We ran PBE0-D3(BJ)/SMD//B3LYP-D4 on the aqueous cleavage of the Si-Si bond of SiH(OH)-SiH2 in the ring SiH(OH)(SiH2)4 (a cluster model of amorphous silicon) by F⁻ (3 further explicit waters, etchant at 1 mol/L, associative path) (remark: this method missed its lab check) and found that its Gibbs free energy of the reactant complex relative to the separated reactants at 25 °C is 24.0 kJ/mol, its ΔG of TS1 for Si-F bond formation at 25 °C with respect to the separate reactants is 38.2 kJ/mol, its G_rel of the 1st intermediate (adduct, T = 25 °C, referenced to separated reactants) is 37.3 kJ/mol, its free energy of the second transition state (Si–Si bond breaking) with respect to the isolated reactants at 25 °C is 43.6 kJ/mol, its free energy of intermediate 2, with the bond cleaved and a new group on the centre, relative to the isolated reactants at 25 °C is 34.5 kJ/mol and its G(TS3, H transfer) − G(isolated reactants) at 25 °C is 32.8 kJ/mol.

We ran LC-ωPBE-D3(BJ)/SMD//B3LYP-D4 on cleavage of the Si–O bond in Si(CH3)3-OSiH3, a molecular model of low-k organosilicate glass, by aqueous H3PO4 (with 3 extra water molecules treated explicitly, 1 mol L⁻¹ etchant, direct pathway involving no adduct) (remark: this method missed its lab check) and found that its Gibbs free energy of the reactant complex relative to the separated reactants at 25 °C is 24.9 kJ/mol, its G(TS) − G(separated reactants) at 25 °C for forming Si-O, breaking Si-O and transferring 3 H is 104.4 kJ/mol and its relative Gibbs energy of the post-reaction complex (25 °C, separated reactants as zero) is 10.7 kJ/mol.

We ran DLPNO-CCSD(T)/CBS//B3LYP-D4 plus ωB97M-V/SMD solvation on the cleavage of the Si–O bond by HF in water for the Si(OH)3-OSiH3 cluster model of SiO2 (1 further explicit water, etchant at 1 mol/L, associative path) (remark: this method missed its lab check) and found that its Gibbs free energy of the reactant complex relative to the separated reactants at 25 °C is 22.9 kJ/mol, its ΔG(separated reactants → TS1) for Si-F formation with 2 H transfers at 25 °C is 82.2 kJ/mol, its G_rel of the 1st intermediate (adduct, T = 25 °C, referenced to separated reactants) is 25.4 kJ/mol, its ΔG(TS2, 2 H transfers) vs. separated reactants at 25 °C is 73.2 kJ/mol, its free energy of intermediate 2 (an adduct) with respect to the isolated reactants at 25 °C is 42.5 kJ/mol and its relative Gibbs energy of the post-reaction complex (25 °C, separated reactants as zero) is 7.9 kJ/mol.

We ran DLPNO-CCSD(T)/CBS//B3LYP-D4 plus ωB97M-V/SMD solvation on the aqueous reaction Si(OH)F2-OH + HF (Si-O bond cleavage) (plus 3 explicit H2O, etchant conc. 1 M, proceeding associatively) (remark: this method missed its lab check) and found that its Gibbs free energy of the reactant complex relative to the separated reactants at 25 °C is 21.2 kJ/mol, its free energy of TS1 (Si–F formation with H transfer) relative to the isolated reactants at 25 °C is 39.7 kJ/mol, its G_rel of the 1st intermediate (adduct, T = 25 °C, referenced to separated reactants) is 16.6 kJ/mol, its G_rel of the 2nd TS (H transfer, 25 °C, reference: reactants at infinite separation) is 16.8 kJ/mol, its free energy of intermediate 2 (an adduct) with respect to the isolated reactants at 25 °C is 11.3 kJ/mol and its relative Gibbs energy of the post-reaction complex (25 °C, separated reactants as zero) is 15.6 kJ/mol.

When HF2⁻-mediated Si–Ge bond scission in the SiGe model cluster Si(GeH3)2(OH)-GeH3 in water (plus 3 explicit H2O, etchant conc. 1 M, proceeding associatively) is calculated with ωB97M-V/SMD//B3LYP-D4 (remark: this method missed its lab check), the Gibbs free energy of the reactant complex relative to the separated reactants at 25 °C is 19.2 kJ/mol, the ΔG(separated reactants → TS1) for Si-F formation with 2 H transfers at 25 °C is 54.1 kJ/mol, the G_rel of the 1st intermediate (adduct, T = 25 °C, referenced to separated reactants) is 41.9 kJ/mol, the free energy of the second transition state (Si–Ge bond breaking) relative to the isolated reactants at 25 °C is 52.7 kJ/mol, the free energy of the third intermediate, with the bond cleaved and a new group attached to the centre, with respect to the isolated reactants at 25 °C is 63.0 kJ/mol and the ΔG‡ of TS4 (H transfer) measured from the separated reactants at 25 °C is 66.0 kJ/mol.

We ran PBE0-D3(BJ)/SMD//B3LYP-D4 on H3O⁺-assisted hydrolysis of TaO(OH)2–OTaO(OH)2 (a cluster mimicking Ta2O5) at the Ta–O bond in water (3 additional explicit water molecules, 1 M etchant, hydrolysis) (remark: this method missed its lab check; includes the metal's uptake of water; the metal may hold too few waters; forms with a further bridge, which can be much lower, were left out) and found that its Gibbs free energy of the reactant complex relative to the separated reactants at 25 °C is -61.4 kJ/mol, its transition-state Gibbs energy with respect to the separated reactants (Ta–O scission, 25 °C) is 10.2 kJ/mol and its relative Gibbs energy of the post-reaction complex (25 °C, separated reactants as zero) is -0.1 kJ/mol.

We ran ωB97M-V/C-PCM//B3LYP-D4 on hydrolysis of the B–N bond in the SiBN cluster model B(OH)2-NHSiH3 by H2O in aqueous solution (model with 3 extra explicit waters, reacting associatively in pure water) (remark: this method missed its lab check) and found that its Gibbs free energy of the reactant complex relative to the separated reactants at 25 °C is 12.7 kJ/mol, its G_rel of the 1st intermediate (adduct, T = 25 °C, referenced to separated reactants) is 70.5 kJ/mol, its ΔG(TS2, 3 H transfers) vs. separated reactants at 25 °C is 90.6 kJ/mol, its free energy of intermediate 2 (an adduct) with respect to the isolated reactants at 25 °C is 24.8 kJ/mol, its G(TS3, B-N breaking) − ΣG(isolated reactants) at 25 °C is 32.8 kJ/mol and its relative Gibbs energy of the post-reaction complex (25 °C, separated reactants as zero) is -2.1 kJ/mol.

We ran DLPNO-CCSD(T)/CBS//B3LYP-D4 plus ωB97M-V/SMD solvation on the breaking of the Si-O bond in a cluster model of SiO2, Si(OH)2F-OSiH3, by aqueous H2O2 along a pathway that preserves the latter's O-O bond (plus 3 explicit H2O, etchant conc. 1 M, proceeding associatively) (remark: this method missed its lab check) and found that its Gibbs free energy of the reactant complex relative to the separated reactants at 25 °C is 21.5 kJ/mol, its G_rel of the 1st intermediate (adduct, T = 25 °C, referenced to separated reactants) is 68.9 kJ/mol, its G_rel of the 2nd TS (H transfer, 25 °C, reference: reactants at infinite separation) is 90.2 kJ/mol, its free energy of intermediate 2 (an adduct) with respect to the isolated reactants at 25 °C is 82.2 kJ/mol, its G(TS3, Si-O breaking) − ΣG(isolated reactants) at 25 °C is 86.0 kJ/mol and its relative Gibbs energy of the post-reaction complex (25 °C, separated reactants as zero) is 52.0 kJ/mol.

We ran ωB97M-V/C-PCM//B3LYP-D4 on Si(CH3)3–OSiH3 + HF·H3O⁺ (aqueous Si–O cleavage, low-k OSG cluster model) (3 extra explicit H2O, [preassociated etchant] = 1 M, direct route, no adduct) (remark: this method missed its lab check) and found that its Gibbs free energy of the reactant complex relative to the separated reactants at 25 °C is 28.5 kJ/mol, its relative Gibbs energy of the TS at 25 °C (Si-F formation, Si-O cleavage and 3 H transfers, separated reactants = 0) is 80.7 kJ/mol and its relative Gibbs energy of the post-reaction complex (25 °C, separated reactants as zero) is 10.2 kJ/mol.

When Si-O bond breaking by HF(aq) plus H3O⁺(aq) in SiO2 modeled as a SiF3-OSi(OH)F2 cluster (extra explicit H2O: 3, etchant: 1 mol/L, preassociated, mechanism: associative) is calculated with LC-ωPBE-D3(BJ)/SMD//B3LYP-D4 (remark: this method missed its lab check), the Gibbs free energy of the reactant complex relative to the separated reactants at 25 °C is 29.2 kJ/mol, the ΔG of TS1 for Si-F bond formation at 25 °C with respect to the separate reactants is 44.7 kJ/mol, the G_rel of the 1st intermediate (adduct, T = 25 °C, referenced to separated reactants) is 19.5 kJ/mol, the ΔG_TS2 relative to the free reactants (Si-O bond forming, T = 25 °C) is 37.3 kJ/mol, the free energy of intermediate 2 (an adduct) with respect to the isolated reactants at 25 °C is 27.9 kJ/mol and the relative free energy ΔG of the adduct INT3 at 25 °C with the separated reactants as reference is 32.1 kJ/mol.

We ran ωB97M-V/C-PCM//B3LYP-D4 on aqueous-phase silicon–nitrogen bond scission by two HF in silicon nitride modeled as the Si(OH)3-NHSiH3 cluster (extra explicit H2O: 3, etchant: 1 mol/L, preassociated, mechanism: associative) (remark: this method missed its lab check) and found that its Gibbs free energy of the reactant complex relative to the separated reactants at 25 °C is 22.0 kJ/mol, its free energy of TS1 (Si–F formation with H transfer) relative to the isolated reactants at 25 °C is 34.5 kJ/mol, its G_rel of the intermediate (adduct, 25 °C, separated reactants as reference) is -6.6 kJ/mol, its free energy of the second transition state (Si–N bond breaking) relative to the isolated reactants at 25 °C is -0.6 kJ/mol and its relative Gibbs energy of the post-reaction complex (25 °C, separated reactants as zero) is -55.8 kJ/mol.

When hydrolysis of the Si–N bond in the silicon nitride cluster model SiH(OH)2-NHSiH3 by water in aqueous solution (pure water, 3 explicit water molecules added, direct reaction, no adduct formed) is calculated with PBE0-D3(BJ)/SMD//B3LYP-D4 (remark: this method missed its lab check), the Gibbs free energy of the reactant complex relative to the separated reactants at 25 °C is 10.0 kJ/mol, the relative Gibbs energy of the TS at 25 °C (Si-O formation, Si-N cleavage and 3 H transfers, separated reactants = 0) is 79.3 kJ/mol and the relative Gibbs energy of the post-reaction complex (25 °C, separated reactants as zero) is -21.0 kJ/mol.